Compound, Symmetry, Theory, Net magnetic moment [μB/atom]
Th7Rh3, P63mc, r²SCAN-L, 0.0